compound  space group  case  theory  remark  result
formation of Cl⁻ and neutral TiCl3(py) by DEA to TiCl4(py) in the gas phase  -  py: pyridine  B2GP-PLYP-D3(BJ)//ωB97X-D3(BJ)  not checked against measurements  thermochemical threshold E_th(0 K) -0.29 eV
BN  F-43m  Be on B's site next to C on N's site, in its lowest form at each charge  DD-r2SCAN  the pair may not be bound; not checked against measurements  (-1/-2) CTL above the VBM 3.73 eV; pressure coefficient of the (-1/-2) transition level relative to the valence band maximum 4 meV/GPa; pressure coefficient of E_C − ε(-1/-2) 0 meV/GPa
As2Se3 in the amorphous state  -  one HF molecule, transition-state structure in one cell's limiting constriction, whose centre lies 2.19 Å from the nearest atom of the undistorted network, shortest contact 2.60 Å from guest H to host Se  r2SCAN+rVV10  a learned potential made the glass; the gas only turns or shifts at the saddle; a lower path may be missing  highest harmonic frequency from the guest-only partial Hessian 3660 cm^-1; 2nd largest harmonic wavenumber of the guest species with the host immobilized 540 cm^-1; rigid-host harmonic frequency ω of guest mode 3 (in descending order of frequency) 190 cm^-1; 4th highest harmonic frequency from the guest-only partial Hessian 160 cm^-1; 5th highest harmonic frequency from the guest-only partial Hessian 110 cm^-1
OH-covered a-SiO2 with 4.1 OH sites per nm²  -  reaction O-H* + O-La(OH)2* → (O)2La(OH)* + H2O (condensation; following O-H* + LaCp3 → O-La(C5H5)2* + CpH and then O-La(C5H5)2* + H2O → O-La(C5H5)(OH)* + CpH and then O-La(C5H5)(OH)* + H2O → O-La(OH)2* + CpH; the grafted La is bonded to two O and three OH of the surface), 1.45 nm² surface cell  r2SCAN+rVV10  not checked against measurements; one patch of a glass that a learned potential made; other bonds change too; the initial surface has a lower form  reaction energy ΔE with the products at infinite separation 0.42 eV; ΔE_rxn to the adsorbed products, prior to product desorption -0.52 eV
the reaction SiH2I2* → SiH2I* + I* on Si-terminated NiSi2(111) precovered with 8.7 Cl per nm²  -  1.15 nm² cell  harmonic transition-state theory on r2SCAN+rVV10//rev-vdW-DF2  the same calculation in rev-vdW-DF2 missed its lab check on clean surfaces' barriers; the surface itself rearranges; the barrier may be too high, as the path starts above the reactants' lowest state; the layer rearranges into a higher form than its reference, and a lower one may exist  log10(k_1/s⁻¹), forward step, T = 200 °C -17.0; log10(k_1/s⁻¹), forward step, T = 300 °C -12.0; log10(k_1/s⁻¹), forward step, T = 400 °C -8.5
Si2CN4  Aea2  In on C's site  r2SCAN with HSE06 band edges + a polaron self-interaction correction  this method missed its lab check on levels  E_ZPL (electron capture, initial charge 0) 3.82 eV; reorganisation energy λ for electron capture by a centre of charge 0 0.78 eV; average vibrational quantum for electron capture by a centre of charge 0 76 meV; classical barrier height E_b for radiationless electron capture at defect charge 0 2.97 eV; emission FWHM at room temperature for electron capture in charge state 0 0.61 eV
the gas-phase protolysis SiBr2I2 + HI → SiBrI3 + HBr  -  -  ωB97X-D3(BJ)  -  reacting Si-Br bond length in reactant 1 2.19 Å; Mayer bond order of the reacting Si-Br bond in the first reactant 1.24; Hirshfeld atomic charge on silicon in reactant 1 0.20 e; bond distance d(H–I) (reactant 2, reacting bond) 1.61 Å; Mayer's bond order for the reacting hydrogen-iodine bond in the second-listed reactant 0.99
vacuum-separated ZrO2 (100) slab containing 6 cation planes and constructed from the antipolar orthorhombic structure (space group Pbca)  -  indexed with a = 10.1 Å, b = 5.3 Å, c = 5.1 Å, coverage of 2 H2O per 27 Å² on each surface  r2SCAN+rVV10  this method missed its lab check; the bare film is only metastable  adsorption energy per H2O relative to the bare film (negative if favorable) -1.844 eV
polar o-phase (Pca21) ZrO2 (100) film with 6 layers of metal ions and vacuum on both sides  -  polar axis [001], bare (1×2) slab, 2 In on Zr sites and 1 oxygen vacancy per 51 Å², dopants in the topmost cation layer  LDA on r2SCAN+rVV10 geometries  not checked against measurements; the doped film is only metastable  In incorporation energy per In (bixbyite In2O3 in, monoclinic ZrO2 out) 0.088 eV per In; doping-induced shift of the dopant-side vacuum level relative to the far-side vacuum level 0.00 eV
4H-SiC  P63mc  Mg on Si's site next to interstitial C, on the quasi-cubic site of Si, net spin 0 μB at charge +2 and 1 μB at charge +1, in a metastable form at charge +1  r2SCAN  the same atoms are lower as another defect  mass-weighted displacement ΔQ between charge states +2 and +1 1.23 amu^½ Å; largest shift in atomic position between the relaxed +2 and +1 charge states 0.16 Å
magnesium oxide  -  substitutional B on the Mg site complexed with substitutional F on the O site, charge +2, Cs symmetry, local vibrational mode: the 2nd highest of 4  r2SCAN  its lab check passed, but had no case like this  harmonic wavenumber 1146 cm^-1; ω_harm (defect B: ¹¹B → ¹⁰B) 1187 cm^-1
hydroxylated m-HfO2(-111) with 2.3 terminal and 2.3 bridging OH groups per nm²  -  band of the skeletal bend at CH bonded to two C and Ru (mixed with the antisymmetric Ru-C stretch of CH bonded to two C and Ru; one mode per cell) at the reacting site after the step O-H* + Ru(EtCp)(dmpd) → O-Ru(EtCp)* + Hdmpd (dmpd = 2,4-dimethylpentadienyl), 1.3 nm² supercell  PBEsol  not checked against measurements; the product may have lower forms  IR band intensity per simulation cell (electric field along the surface normal) 7.0 km/mol